Simulation summary

crystal; system; functional; remark; Bader charge of the attacked Si [e]; Bader charge of the leaving H [e]
hydrogenated amorphous silicon carbon nitride (SiCN:H) with 39 at.% H (model composition Si36N22C28H54); reaction Si-H + HBr → Si-Br + H2 of one molecule with one Si-H bond, at one 1.49 Å bond picked as typical, with the attacked Si bonded to 2 H and 2 C, and the leaving H to 1 Si, before the molecule comes; r2SCAN+rVV10; the glass is a bond-switching model; 2.70; -0.67